Q: What does PBEsol give for the θ-CuAl2 (112)[1-10] symmetric tilt grain boundary with Mo replacing Cu (1.21 solute atoms per nm²) (remark: not checked against measurements; may include another fault beside the boundary; a lower structure may exist)?
A: The segregation energy from the same sort of site in bulk CuAl2 (negative if bound) (most stable site) is -0.96 eV.